{"compound": "Si2N2O", "space_group": "Cmc2_1, orthorhombic", "system": "Al_{Si}–N_{O} pair, charge 0, spin 1, about C1 symmetry, nucleus: N with 3 Si at 1.69 to 1.74 Å, 2.74 Å from the atom with the most spin", "method": "r2SCAN on HSE06 geometries", "e²Qq/h (¹⁴N) [MHz]": -1.66, "N↑ − N↓ in the atom's Voronoi cell [electrons]": 0.056}
{"compound": "a-In-Ga-O (cation ratio In:Ga = 2:1)", "system": "In atom (bonded to 6 O; 3.41 Å from the defect) at an O vacancy holding two H (charge 0; as two H on metals; the missing O was bonded to 2 In and 1 Ga; nearest metals Ga at 1.9 Å, In at 2.0 Å, In at 2.1 Å, In at 3.4 Å and In at 3.8 Å)", "method": "r²SCAN", "remark": "not checked against measurements; a learned potential made the glass; the structure isn't a minimum in HSE06; includes a lasting rearrangement of the glass; with the core hole its sign may differ", "initial-state In 1s core-level shift (CLS) from the mean In binding energy in the defect-free film [eV]": -0.38, "initial-state contribution to the In 1s binding energy shift, referenced to the same atom with no defect present [eV]": -0.18}
{"compound": "gas-phase abstraction by O from Al(CH3CH(CH3)O)(CH3)2, giving Al(CH3CH(CH2)O)(CH3)2 + OH", "method": "PBE0-D3(BJ)//ωB97X-D3(BJ)", "remark": "the same calculation in ωB97M-V missed its lab check on activation energies; the saddle lies below the separated products", "activation enthalpy at 298 K relative to the separated reactants on the triplet surface [kJ mol⁻¹]": -149.7}
{"compound": "Si(100)-(2×1):H with one H bonded to each Si of every dimer", "system": "band of the antisymmetric Hf-O stretch of O bonded to C and Hf (mixed with the O-C stretch of CH3 bonded to O; one mode per cell) at the reacting site after the step Si-H* + Hf(OMe)4 → Si-Hf(OMe)3* + MeOH, simulation cell of 1.2 nm²", "method": "GGA-PBEsol", "remark": "the product may have lower forms", "average interatomic distance in the bonds that stretch [Å]": 1.902}
{"compound": "reaction Ni(CH2CHCH2)2* → Ni(CH2CHCH2)* + CH2CHCH2* on Ni-terminated δ-Ni2Si(100) (axes b < a < c) precovered with 2.9 N(CH3)2 per nm²", "system": "A = 1.05 nm²", "method": "r2SCAN+rVV10//rev-vdW-DF2", "remark": "the same calculation in rev-vdW-DF2 missed its lab check on clean surfaces' barriers; the layer rearranges into a higher form than its reference, and a lower one may exist; an adsorbed state may be short-lived; DFT didn't follow the whole path", "activation energy (E_a) relative to the adsorbed reactant state [eV]": 0.27}
{"compound": "the gas-phase protolysis Al(CH3CH(CH3)O)(CH3)2 + PH3 → Al(CH3CH(CH3)O)(CH3)(PH2) + CH4", "method": "transition-state theory with Eckart tunneling on CCSD(T)//ωB97X-D3(BJ)", "remark": "the same calculation in ωB97M-V missed its lab check on rates", "log10 k at 100 °C (high-pressure limit, k in cm³ molecule⁻¹ s⁻¹)": -30.1, "log10 k at 200 °C (high-pressure limit, k in cm³ molecule⁻¹ s⁻¹)": -26.9, "log10 k at 300 °C (high-pressure limit, k in cm³ molecule⁻¹ s⁻¹)": -24.7, "log10 k at 400 °C (high-pressure limit, k in cm³ molecule⁻¹ s⁻¹)": -23.1}
{"compound": "bare (111)-oriented iridium surface", "system": "Se atom (bonded to 2 H, and to Ir of the surface) of intact adsorbed H2Se, θ = 0.98 nm⁻²", "method": "PBEsol ΔSCF on r2SCAN+rVV10 geometries", "remark": "its lab check passed, but had no case like this; its calibration, in a metal, may not carry over; at best metastable, as a reacted form is lower", "binding energy of the Se 3d5/2 photoemission line (zero at the Fermi level, calibrated using one measured line) [eV]": 55.85}
{"compound": "atomic F on the Al-terminated γ-TiAl(110) surface", "system": "indices of the four-atom cell, the most weakly bound atom of an adsorbed layer of 4.4 F atoms/nm² (3 per cell), with the others left on the surface, most stable site", "method": "rev-vdW-DF2", "maximum host-atom displacement induced by all F atoms in the cell [Å]": 0.65, "total host strain energy E_strain from all F atoms in the cell [eV]": 0.75}